Simulation summary

[r2SCAN+rVV10] Sn3Si5C8 (P3m1): lattice constant a = 2.997 Å, lattice constant c = 26.94 Å, density = 4.694 g/cm³, mean distance to the nearest neighbour = 1.886 Å, shortest distance from Si to its first shell of neighbours = 1.814 Å, longest distance from Si to its first shell of neighbours = 1.905 Å
[PET-MAD-S 1.6+D3(BJ) (machine-learned potential)] alpha-arsenic telluride, under uniaxial strain of +3% in the [001] direction, other dimensions fixed: energy relative to the unstrained cell = 2.476 meV/atom, uniaxial stress, positive in tension = 0.856 GPa
[GGA-PBEsol] Ta3Mn8Mg intermetallic (P3m1): formation energy = -0.19 eV per atom
[BEEF-vdW] PtFe6Ni7 intermetallic (P4/mmm) (remark: doubtful: the average over energy may be far from the value at the Fermi level itself, and can even change the other way): density of states within about 0.4 eV of the Fermi level = 0.865 states/eV per atom
[HSE] chromium gold selenide Cr2AuSe4 (Fd-3m): volume = 21.5 Å³ per atom
[vdW-DF-cx+U] gadolinium aluminum oxide Gd3AlO (P-4m2), under 3 GPa pressure: density of states within about 0.4 eV of the Fermi level = 0.490 states/eV per atom, largest spin moment on one atom = 6.974 μB
[TM] vanadium chromium phosphide VCrP (P-62m), same cell size and shape as TiCrP: density of states within about 0.2 eV of the Fermi level = 0.980 states/eV per atom
[GGA-PBEsol] TaWIrNi5 intermetallic (Amm2): formation energy = -0.29 eV per atom
[GGA-PBEsol] Ag2SbGaSe4 (Aem2): calculated band gap = 0.42 eV
[r²SCAN] cesium niobium oxide Cs3NbO4 (Imm2) (remark: doubtful): hole mass (harmonic mean over directions) = 5.057 m_e
[SG4] Sc4PtNi2Al intermetallic (R-3m), -1.5% biaxial strain parallel to (0001), zero out-of-plane strain: density of states within about 0.2 eV of the Fermi level = 0.688 states/eV per atom, energy relative to the unstrained cell = 6.773 meV/atom, mean in-plane stress, positive in tension = -4.272 GPa
[HSE] Mn4Ir3PtSn4 intermetallic (P-43m), ferromagnetic alignment: magnetic moment = 1.36 μB per atom